{"formula": "Fe2CoP", "sg": "I-4", "xc": "r²SCAN", "density [g cm⁻³]": 7.49, "formation energy ΔEcp relative to the most competing phases [meV atom⁻¹]": 70, "E_coh [eV atom⁻¹]": 4.63, "density of states at the Fermi energy [per eV per atom]": 0.63}
{"formula": "Ti4VN5", "sg": "I4/mmm, tetragonal", "xc": "r²SCAN", "magnetic moment [μ_B/atom]": 0.00}